First-principles data

According to HSE06, beta-GaS (space group P63/mmc) has a computed band gap of 2.25 eV. Experiment gives it a band gap of 2.5 eV.

At the r2SCAN level, ScHO (space group R-3m) shows an electronic permittivity by r2SCAN of 5.38.

According to r2SCAN, a (102)-oriented surface of IrMoTa2 (space group P42/mmc) has a surface energy of 3.09 J/m².

According to r2SCAN+rVV10, LaNb(PO4)2(SO4) (space group Cc) has a volume of 15.6 Å³ per atom.